{"compound": "CdBrCl", "space_group": "I4/m", "method": "r2SCAN+rVV10", "crystallographic density Dx [g/cm³]": 4.24, "ΔE vs. competing phases [meV atom⁻¹]": 28, "E_coh [eV/atom]": 2.59}
{"compound": "AcAuPb(100)", "space_group": "#216", "method": "r²SCAN", "surface energy σ [J/m2]": 0.80}
{"compound": "Si: the Si(001) surface with 1 As, 2 B and 2 H added, structure 71cfc3", "method": "PBEsol", "energy difference ΔE with respect to the starting configuration [eV]": -4.35}
{"compound": "HfCu4In", "space_group": "#166", "method": "r²SCAN", "crystallographic density Dx [g/cm³]": 10.43, "ΔE vs. competing phases [meV atom⁻¹]": 13, "E_coh [eV/atom]": 4.19, "electronic density of states at the Fermi level N(EF) [per eV per atom]": 0.42}
{"compound": "Ir4Hg2B3", "space_group": "#38", "method": "r2SCAN+rVV10", "crystallographic density Dx [g/cm³]": 16.67, "ΔE vs. competing phases [meV atom⁻¹]": 91, "E_coh [eV/atom]": 5.74, "electronic density of states at the Fermi level N(EF) [per eV per atom]": 0.33}
{"compound": "Ag3IBr2", "space_group": "Immm", "method": "r²SCAN", "ΔEf [eV/atom]": -0.39}
{"compound": "TlBaOBr", "space_group": "#11", "method": "rev-vdW-DF2", "volume per atom [Å^3/atom]": 27.8}
{"compound": "AcPtInSn2", "space_group": "#129", "method": "r²SCAN", "ΔEf [eV/atom]": -0.64}
{"compound": "Ge:Ga (N_Ga = 10^20.12 cm⁻³, T_growth = 800 °C)", "method": "r2SCAN", "log10 of the hole concentration in cm⁻³": 20.12, "thermodynamic supersaturation [eV]": -0.584}
{"compound": "argentic oxide(111)", "space_group": "#225", "method": "r²SCAN", "E_vac − EF [eV]": 6.14}
{"compound": "SrCd2Br6", "space_group": "Pbcn", "method": "rev-vdW-DF2", "ΔEf [eV/atom]": -1.27}
{"compound": "MgPt7", "space_group": "#225", "method": "PBE", "total magnetic moment per atom [μB/atom]": 0.00}